First-principles data

Cu3GaZn (Cmcm, No. 63) by DFT-r2SCAN → Ga NQCC (absolute value) 16.5 MHz, Ga NQR frequency ν_NQR (highest line) 8.33 MHz
Ga2Sn4Sr3 (C2/m, No. 12) by DFT-r2SCAN → bulk elastic modulus 40 GPa